DFT results

PBEsol predicts that the band of the N-C stretch of CH3 bonded to N (mixed with the N-C stretch of CH2 bonded to C and N; the higher in wavenumber of 2 such; one mode per cell) at the reacting site after the step Hf(NEtMe)4 → Hf(NEtMe)3* + NEtMe* on clean β-Si3N4(0001) slab (cell area 1.5 nm²) (remark: the product may have lower forms) has a mean length of the stretching bonds of 1.451 Å.
optB88-vdW//rev-vdW-DF2 gives the reaction Cu(P(CH3)3)Cp(g) + 1/3 NH3(g) → Cu(s) + CpH(g) + P(CH3)3(g) + 1/6 N2(g) (remark: this method missed its lab check, putting depositions too far uphill) an electronic reaction energy of -0.12 eV, a reaction free energy with each gas at 1 bar (200 °C) of -0.71 eV, a reaction free energy with each gas at 1 bar (300 °C) of -0.81 eV and a reaction free energy with each gas at 1 bar (400 °C) of -0.91 eV.
r²SCAN predicts that an O atom (neighbours Zn at 1.96 Å (which has 4 O), Zn at 1.99 Å (4 O), Zn at 1.99 Å (5 O), In at 2.19 Å (4 O); 2.51 Å from the defect) at an O vacancy with one H 2.9 Å away (charge -1; as H on metal; the missing O was bonded to 1 In and 3 Zn; the metals nearest to the vacant site are Zn at 1.5 Å, Zn at 1.6 Å, Zn at 1.9 Å, In at 2.7 Å and In at 2.9 Å) in amorphous In-Zn-O with In:Zn = 1:2 (remark: not checked against measurements; a learned potential made the glass; metals trap two of the electrons, and in HSE06 such forms are almost never as stable as charge +1; without the cell's charged background, about 0.2 eV higher per unit of positive charge; with the core hole its sign may differ) has an initial-state O 1s binding-energy shift (relative to its element's mean in the defect-free film) of 0.01 eV and an initial-state O 1s binding-energy shift (relative to the same atom without the defect) of -0.44 eV.
HSE06 predicts that the (Zn_Al–Ca_Al) defect complex in AlN (charge 0, spin 1, about C1 symmetry, nucleus: Al with 4 N at 1.86 to 1.89 Å, 3.99 Å from the atom with the most spin) (remark: the isotropic part lacks core polarization) has an isotropic ²⁷Al hyperfine coupling a of -13.6 MHz and an axial ²⁷Al hyperfine coupling b (A∥ = a + 2b) of 0.33 MHz.
harmonic transition-state theory on RPBE//rev-vdW-DF2 gives the reaction Rh(MeCp)(chd)* → Rh(chd)* + (MeCp)* on Rh(100) (chd: 1,3-cyclohexadiene) (remark: the path may rise further; only an estimate, as no saddle converged) a log10 of the backward rate constant in s⁻¹ (300 °C, per site at unit coverages) of -5.9 and a log10 of the reaction probability per collision from the gas (300 °C) of -8.5.
rev-vdW-DF2 gives an ordered monolayer of the carboxylic acid C12H25NO2 (R-COOH → RCOO* + ½ H2, R = 11-aminoundecyl) on adsorbate-free NiAl(110) (surface density 3.46 molecules per nm², 2 in each cell) (remark: this kind of calculation missed its lab check; such changes were mostly too negative) a change in work function on coating of -2.29 eV.
HSE06 predicts that Si on Al's site next to Si on Al's site in α-Al2O3 (R-3c) (charge -1, spin 1/2, about C3 symmetry, nucleus: O with 1 Si at 1.79 Å and 3 Al at 1.85 to 2.03 Å, 1.79 Å from the atom with the most spin, mean of 3 alike) (remark: this charge is never the stable one) has an isotropic ¹⁷O hyperfine coupling a of -68.9 MHz, an axial ¹⁷O hyperfine coupling b (A∥ = a + 2b) of -11.3 MHz, a quadrupole coupling eQVzz/h of ¹⁷O of 1.91 MHz, a field-gradient asymmetry η of 0.44, a net spin on the atom (in its Voronoi cell) of 0.070 electrons and a net s spin on the atom (in its PAW sphere) of 0.008 electrons.
RPBE predicts that TaSi2 (P6_222, No. 180) (C40-type, [0001] tensile loading, transverse and shear stresses relaxed) has a true tensile stress (at 15% tensile strain) of 32.0 GPa.
HSE06 ΔSCF on r2SCAN geometries gives an In atom (with a share of the trapped electrons; neighbours O at 2.12, 2.19, 2.26, 2.36 and 2.52 Å; nearest metal In at 3.26 Å; 2.86 Å from the defect) at interstitial H (charge -1; as a hydroxyl; nearest metals In at 2.5 Å, In at 2.7 Å, In at 2.9 Å, In at 2.9 Å and In at 3.1 Å) in non-crystalline In2O3 (remark: not checked against measurements; a learned potential made the glass; the structure isn't a minimum in HSE06; it may ionize in a larger cell; metals trap two of the electrons, and in HSE06 such forms are almost never as stable as charge +1; without the cell's charged background, about 0.2 eV higher per unit of positive charge) a core-level In 3d binding-energy shift (relative to its element's mean in the defect-free film) of -0.93 eV.
PBEsol ΔSCF on r2SCAN+rVV10 geometries predicts that an F atom (bonded to Ga of the surface; F-surface Ga 1.77 Å) of reacted NF3 (split into FN (on As and Ga) and 2 × F (on Ga)) on pristine GaAs (110) facet (coverage = 0.74/nm2) (remark: not checked against measurements; other products may be lower) has a core-level F 1s binding-energy shift (relative to F bonded to N in gaseous NF3) of -6.68 eV.
LC-ωPBE-D3(BJ)/SMD//B3LYP-D4 with no outer waters and a literature proton hydration energy predicts that the conversion of aqueous [Co(C2HO4)(H2O)5]²⁺ to [Co(C2O4)(H2O)4]⁺ and H⁺ accompanied by loss of one H2O (ligand, in any protonation state: oxalate) (remark: the same calculation in ωB97M-V/SMD missed its lab check; the method's mean absolute error on like measurements is 4.1 log units) has a pKa at 25 °C of -11.6.
LAK on r2SCAN geometries predicts that an O atom (bonded to 3 In and 1 Zn; 3.30 Å from the defect) at an O vacancy (charge 0; the missing O was bonded to 3 In; nearest metals In at 2.3 Å, In at 2.3 Å, In at 2.4 Å, In at 2.8 Å and In at 3.2 Å) in amorphous In-Zn-O with In:Zn = 5:1 (remark: such values missed their lab check; a learned potential made the glass) has a quadrupole coupling C_Q of ¹⁷O of -2.64 MHz.